According to r²SCAN, CaAlPO (space group Pmc21, no. 26) has a Frohlich constant for electrons of 0.950, an electron polaron stabilization energy of 54 meV, an electron polaron effective mass of 0.39 m₀, a valence-band Fröhlich constant of 1.71, a polaronic binding energy of a hole of 99 meV and a hole effective mass including the polaron correction of 1.5 m₀.
According to r²SCAN, YZnAsO (space group P4/nmm, no. 129) (evaluated at temperature T = 600 K) has an a-axis κ_ph within one 100 nm crystallite of 2.9 W/m-K, a lattice thermal conductivity along the b axis within a single 100 nm grain of 2.9 W/m-K and a single-grain lattice thermal conductivity κ_l (c axis, 100 nm grain) of 0.94 W/m-K.
At the r²SCAN + SOC level, β-cesium lead bromide shows an intrinsic charge-carrier density (n_i, 600 K) of 1.8e+14 cm⁻³ and an intrinsic charge-carrier density (n_i, 900 K) of 1.3e+16 cm⁻³.
At the r²SCAN level, ordered NaMgAs0.5P0.5 (space group P4mm, no. 99) (evaluated at temperature T = 300 K) shows a median heat-carrier MFP of 12 nm, a median group speed of heat-conducting phonon modes of 2.8 km/s and a median relaxation time τ of the heat carriers of 4.0 ps.
According to HSE, BaCaCuO3 (space group C2/m, no. 12) has an ion-clamped dielectric constant of 4.42, a real part of the refractive index of 2.10, a birefringence of 0.309, a reflectivity below the band gap of 0.126 and an electronic part of the polarisability (α_el) of 11.1 Å³ per formula unit.
At the r²SCAN level, Sr2Ga2SiO7 (space group P21, no. 4) shows a max. polar LO freq. of 1033 1/cm.
At the r²SCAN+U and HSE06 level, sodium ferrite (NaFeO2) (space group P41212, no. 92) shows a static ε_r of 7.0.
At the r²SCAN level, RbVO2(IO3)2 (space group P-1, no. 2) (evaluated at temperature T = 300 K) shows a lattice thermal conductivity (k_L) of 0.87 W/m-K, a lattice thermal conductivity without isotope scattering of 0.87 W/m-K, a lattice thermal conductivity at a grain size of 100 nm of 0.80 W/m-K, a thermal diffusivity of the lattice of 0.45 mm²/s, an isochoric volumetric heat capacity of 1.94 MJ/(m³ K) and a heat-capacity-weighted mean anharmonic linewidth relative to frequency (%) of 4.1.
According to r²SCAN, NbPt2 (space group Immm, no. 71) (evaluated at temperature T = 600 K) has a median heat-carrier MFP of 7.1 nm, a median group speed of heat-conducting phonon modes of 2.2 km/s and a median relaxation time τ of the heat carriers of 4.1 ps.
At the HSE level, NdRh3C (space group Pm-3m, no. 221) shows an intrinsic Seebeck coefficient at 300 K of -5 uV/K, an intrinsic Seebeck coefficient at 600 K of -8 uV/K and an intrinsic Seebeck coefficient at 900 K of -9 uV/K.
At the HSE06 + SOC level, mobile electrons in 15R-zinc sulfide shows a Seebeck coefficient α for a doping density of 1e+18/cm³ at 600 K of -380 uV/K and a Seebeck coefficient α for a doping density of 1e+20/cm³ at 600 K of -61 uV/K.
At the r²SCAN level, Pb4Zr3TiO12 (space group Pm) shows a maximum longitudinal piezoelectric coefficient e_33* of 5.15 C/m², a maximum longitudinal piezoelectric strain constant of 84.1 pC/N, a max. shear d coefficient of 185 pC/N, a hydrostatic piezoelectric strain coefficient (magnitude) of 14.6 pC/N, a largest longitudinal piezoelectric voltage constant of 100 mV m/N and a maximum piezoelectric coupling k² for the thickness mode of 27.6 %.
According to r²SCAN, NiCo5S8 (space group F-43m) (at 600 K) has a percentage ratio of third-order to harmonic forces under classical thermal sampling of 24, a 4ph percentage of the scattering rate of heat-carrying modes of 6 and a coherences' conductivity κ_C as a percentage of total lattice thermal conductivity of 4.
According to r²SCAN+rVV10 and r²SCAN, GeO2N (space group Pm, no. 6) has a maximum longitudinal piezoelectric coefficient e_33* of 0.40 C/m², a maximum longitudinal piezoelectric strain constant of 14.3 pC/N, a max. shear d coefficient of 22.8 pC/N, a hydrostatic piezoelectric strain coefficient (magnitude) of 2.4 pC/N, a largest longitudinal piezoelectric voltage constant of 291 mV m/N and a maximum piezoelectric coupling k² for the thickness mode of 9.4 %.
At the r²SCAN level, ordered Mg0.2Zn0.8S (space group P3m1, no. 156) (evaluated at temperature T = 300 K) shows a phonon frequency below which 50% of the heat is carried of 52 1/cm and a phonon frequency below which 90% of the heat is carried of 113 1/cm.
According to r²SCAN, CsBeF3 (space group Pnma, no. 62) has a formation energy per atom of -3.38 eV per atom.